First-principles data

HSE06 gives Co2GeZr (No. 71) a net magnetic moment of 0.52 μB per atom.

vdW-DF-C09 gives BaMn2Sb2 (No. 139) (+3% uniaxial strain along [100], other dimensions held) (remark: not the ground state) a net magnetic moment of 1.46 μB per atom.

PBEsol gives Cu2NiRh (No. 225) (on the lattice of RhNiZn2) a net magnetic moment of 0.32 μB per atom.

WC gives Ir3Mn (No. 123) (remark: not the ground state) a net magnetic moment of 0.00 μB per atom.